First-principles data

Ag1 Br2 Cl1 in Cm by HSE06 hybrid DFT → calculated lowest direct bandgap 1.84 eV
Ca1 F4 Mg1 in C2/c by HSE06 hybrid DFT → calculated lowest direct bandgap 9.33 eV
ordered In₀.₇₅Al₀.₂₅P in I4̄2m by AFQMC on cohesion (against r2SCAN) → AFQMC correction to the cohesive energy 0.11 eV atom⁻¹
(010)-oriented Bi2 Cs2 Pd1 surface in Cmcm by r2SCAN meta-GGA → E_surf 0.16 J/m²
(110)-oriented chalcopyrite ZnSiAs₂ surface in I4̄2d by r2SCAN meta-GGA → E_surf 0.77 J/m²
(001)-oriented C4 Ni1 Sc3 surface in Immm, spin polarization neglected by r2SCAN meta-GGA → E_surf 1.93 J/m²
(103)-oriented Fe3 Ir4 surface in I4/mmm by r2SCAN meta-GGA (remark: perhaps lowered by a distortion) → E_surf 2.47 J/m²
Y2AuS in Cmcm by r2SCAN meta-GGA → bulk elastic modulus 93 GPa
Fe1 S6 Ti3 in P3̄1c by r2SCAN meta-GGA → mass density 3.61 g/cm³, formation energy with respect to competing phases 52 meV/atom, atomisation energy per atom 4.99 eV atom⁻¹, DOS at the Fermi level 0.12 per eV per atom
Ba4 Ir3 O10 in Cmce by r2SCAN meta-GGA → bulk elastic modulus 108 GPa
As1 Ca4 Cl5 in C2/m by HSE06 hybrid DFT → calculated band gap 2.60 eV
(0001)-oriented Ir2 La1 O6 surface in P3̄1m by r2SCAN meta-GGA → workfunction 4.92 eV